Ag1 Al1 Se4 Si1 (I4̄, tetragonal), electrons in the conduction band / HSE06 + spin-orbit coupling / absolute Seebeck coefficient S(T = 300 K) at doping level N = 1e+18 cm⁻³ -329 μV K⁻¹ / absolute Seebeck coefficient S(T = 300 K) at doping level N = 1e+19 cm⁻³ -150 μV K⁻¹ / absolute Seebeck coefficient S(T = 300 K) at doping level N = 1e+20 cm⁻³ -69 μV K⁻¹ / absolute Seebeck coefficient S(T = 300 K) at doping level N = 1e+21 cm⁻³ -43 μV K⁻¹
Bi1 N1 O4 (Aem2, orthorhombic), electrons in the conduction band / r2SCAN + spin-orbit coupling / absolute Seebeck coefficient S(T = 300 K) at doping level N = 1e+18 cm⁻³ -636 μV K⁻¹ / absolute Seebeck coefficient S(T = 300 K) at doping level N = 1e+19 cm⁻³ -437 μV K⁻¹ / absolute Seebeck coefficient S(T = 300 K) at doping level N = 1e+20 cm⁻³ -240 μV K⁻¹ / absolute Seebeck coefficient S(T = 300 K) at doping level N = 1e+21 cm⁻³ -53 μV K⁻¹
ordered CuIn₀.₅Al₀.₅SeS (C2, monoclinic), free holes / r2SCAN + spin-orbit coupling (remark: The undoped crystal's own electrons and holes change the coefficient by 10 μV/K or more up to 10¹⁸ per cm³ at 900 K, and the second set's often at heavier doping and lower temperature too. Those values hang on the gap, and on giving electrons and holes the same relaxation time. r2SCAN usually makes a gap too narrow. HSE06 gives these bands a gap of 1.71 eV) / absolute Seebeck coefficient S(T = 300 K) at doping level N = 1e+18 cm⁻³ 635 μV K⁻¹ / absolute Seebeck coefficient S(T = 300 K) at doping level N = 1e+19 cm⁻³ 438 μV K⁻¹ / absolute Seebeck coefficient S(T = 300 K) at doping level N = 1e+20 cm⁻³ 248 μV K⁻¹ / absolute Seebeck coefficient S(T = 300 K) at doping level N = 1e+21 cm⁻³ 101 μV K⁻¹
Cu1 I1 (P3̄m1, trigonal), free holes / r2SCAN + spin-orbit coupling / absolute Seebeck coefficient S(T = 300 K) at doping level N = 1e+18 cm⁻³ 474 μV K⁻¹ / absolute Seebeck coefficient S(T = 300 K) at doping level N = 1e+19 cm⁻³ 281 μV K⁻¹ / absolute Seebeck coefficient S(T = 300 K) at doping level N = 1e+20 cm⁻³ 120 μV K⁻¹ / absolute Seebeck coefficient S(T = 300 K) at doping level N = 1e+21 cm⁻³ 53 μV K⁻¹